DFT results

Ga3AlN2As2 (P3m1), Sn substituting for Al, 1 in 4 / AM05 (remark: doubtful: it includes the strain energy of another functional's geometry) / substitution energy E_sub: 1.9 eV
S4 Sn1 Ti1 (Imma), point defect Sb_Sn, 1 out of 6 / GGA-PBE (remark: doubtful: it includes the strain energy of another functional's geometry) / substitution energy E_sub: 0.5 eV
Au3Cu (P4/mmm), Fe substituting for Cu, 1 in 8 / GGA-PBEsol / substitution energy E_sub: 0.7 eV
damiaoite (PtIn₂), point defect Al_In, 1 out of 16 / PET-OMAD-S (machine-learned potential) / substitution energy E_sub: -0.4 eV
Ge3Si7 (Cm), Al substituting for Si (site 6 of 7), 1 in 21 / PET-OMAD-S (machine-learned potential) / substitution energy E_sub: 0.6 eV
Ti2CdPb (Pmmm), Al substituting for Cd, 1 in 8 / WC (remark: doubtful: it includes the strain energy of another functional's geometry) / substitution energy E_sub: -0.5 eV
Sn2GeSi (P3m1), As substituting for Si (next to 4 Sn), 1 in 8 / DFT-LDA / substitution energy E_sub: 0.1 eV
Mo3 Se3 Tl1 (P6₃/m), point defect In_Tl, 1 out of 4 / PBE+rVV10L (remark: doubtful: it includes the strain energy of another functional's geometry) / substitution energy E_sub: 0.3 eV
NiAs-type NiSb, point defect Ge_Sb, 1 out of 16 / r2SCAN+SOC (remark: doubtful: it includes the strain energy of another functional's geometry) / substitution energy E_sub: 0.2 eV
Ge1 O8 Si1 Sn2 (P2), point defect Al_Ge, 1 out of 4 / GGA-PBEsol / substitution energy E_sub: -1.6 eV
Nb1 Ru3 (P4/mmm), point defect Cu_Ru (site 2 of 2), -1.6% biaxial strain in the (001) plane, 1/24 doping / PET-OMat-S (machine-learned potential) / substitution energy E_sub: 0.1 eV
Be1 Cl2 (C2/c), point defect S_Cl, 1 out of 20 / rev-vdW-DF2 (remark: doubtful: it relaxed to a cell whose proportions differ from the given one's by over 8%) / substitution energy E_sub: 2.7 eV
Mo2 Nb1 S8 W1 (Pmm2), point defect I_S (site 4 of 4), 1 out of 16 / DFT-LDA (remark: doubtful: it includes the strain energy of another functional's geometry) / substitution energy E_sub: 0.6 eV
Al3 As1 P2 (P3m1), point defect Sb_P (site 4 of 4), 1 out of 16 / GGA-PBE / substitution energy E_sub: 1.4 eV
Bi1 O2 Sc1 Te1 (I4mm), point defect Cd_Bi, 1 out of 5 / PET-OMat-S (machine-learned potential) / substitution energy E_sub: 0.1 eV
Al1 Ga1 P2 (R3m), point defect Cd_Al, 1 out of 7 / r2SCAN meta-GGA / substitution energy E_sub: 1.6 eV
Ge9 Si1 (Cm), point defect Sb_Ge (site 3 of 9), 1 out of 27 / DFT-LDA / substitution energy E_sub: 0.9 eV
orthorhombic tridymite (SiO₂) (C222₁), point defect Al_Si, 1 out of 12 / PET-OMat-S (machine-learned potential) / substitution energy E_sub: 1.7 eV
Ge5Si9 (R3m), Sb substituting for Ge (site 4 of 5), 1 in 15 / GGA-PBEsol / substitution energy E_sub: 1.1 eV
Ge4 Se1 Sn1 Te4 (Cm), point defect As_Te (site 4 of 4), 1 out of 12 / rVV10 / substitution energy E_sub: 0.7 eV
B6 Ca1 (Pm3̄m), point defect Hf_Ca, 1 out of 8 / MACE-MPA-0 (machine-learned potential) / substitution energy E_sub: 2.7 eV
Mo2 S3 Se3 W1 (Cm), point defect As_Se (next to 3 Mo), 1 out of 9 / WC (remark: doubtful: it includes the strain energy of another functional's geometry) / substitution energy E_sub: 1.3 eV
Ga3 In1 S4 (P3m1), point defect As_S (site 2 of 4), 1 out of 16 / vdW-DF-cx (remark: doubtful: it includes the strain energy of another functional's geometry) / substitution energy E_sub: 2.2 eV
F6 K1 Na1 Ti1 (F4̄3m), point defect Cs_K, 1 out of 4 / GGA-PBE / substitution energy E_sub: 0.1 eV